First-principles data

## As₂Co₂Nd [I4/mmm, #139]
DFT-r2SCAN results
resistivity times mean free path along worst axis: 19.6 ×10⁻¹⁶ Ω m²
spin polarisation of current: 34 %

## Sr2Pt2Zn15 [R-3m]
DFT-r2SCAN results
resistivity times mean free path along worst axis: 25.0 ×10⁻¹⁶ Ω m²

## IrPdPt6 [P4/mmm]
DFT-r2SCAN results
resistivity times mean free path along worst axis: 7.33 ×10⁻¹⁶ Ω m²
spin polarisation of current: 2 %

## Ir₂MnMo [P4/mmm, #123]
DFT-r2SCAN results
resistivity times mean free path along worst axis: 8.80 ×10⁻¹⁶ Ω m²
spin polarisation of current: -20 %

## AuInZn₁₁ [C2/m, #12]
DFT-r2SCAN results
resistivity times mean free path along worst axis: 12.1 ×10⁻¹⁶ Ω m²

## Mg₂Ni₉Pr [R3̄m, #166]
DFT-r2SCAN results
resistivity times mean free path along worst axis: 17.7 ×10⁻¹⁶ Ω m²
spin polarisation of current: 19 %

## CaCoGaZn₂ [P4/mmm, #123]
DFT-r2SCAN results
resistivity times mean free path along worst axis: 34.0 ×10⁻¹⁶ Ω m²

## Al₅CuPdSr [Imm2, #44]
DFT-r2SCAN results
resistivity times mean free path along worst axis: 19.0 ×10⁻¹⁶ Ω m²

## CaRh₂SrZn [Imm2, #44]
DFT-r2SCAN results
resistivity times mean free path along worst axis: 29.8 ×10⁻¹⁶ Ω m²

## GaPdYb [Pnma, #62]
DFT-r2SCAN results
resistivity times mean free path along worst axis: 25.2 ×10⁻¹⁶ Ω m²

## Zr3FeIr2 [Cmmm]
DFT-r2SCAN results
resistivity times mean free path along worst axis: 13.0 ×10⁻¹⁶ Ω m²
spin polarisation of current: 21 %

## Y2InAl [P4/mmm]
DFT-r2SCAN results
resistivity times mean free path along worst axis: 26.3 ×10⁻¹⁶ Ω m²

## NiS₄TiV [Imma, #74]
DFT-r2SCAN results
resistivity times mean free path along worst axis: 192 ×10⁻¹⁶ Ω m²
spin polarisation of current: 96 %

## HfZrNi4In2 [P-6m2]
DFT-r2SCAN results
resistivity times mean free path along worst axis: 13.9 ×10⁻¹⁶ Ω m²

## LaMgZn4 [P6/mmm]
DFT-r2SCAN results
resistivity times mean free path along worst axis: 20.4 ×10⁻¹⁶ Ω m²

## Al₈Ni₄Sc [I4/mmm, #139]
DFT-r2SCAN results
resistivity times mean free path along worst axis: 16.4 ×10⁻¹⁶ Ω m²